Task: estimate the r²SCAN result for Fe$_2$Cu [No. 69] (remark: the magnetic order is undecided).
Answer: total magnetic moment per atom 0.0 μB per atom

Q: What does r²SCAN give for Ba$_9$W$_7$O$_{27}$ [No. 166]?
A: The total magnetic moment per atom is 0.0 μB per atom.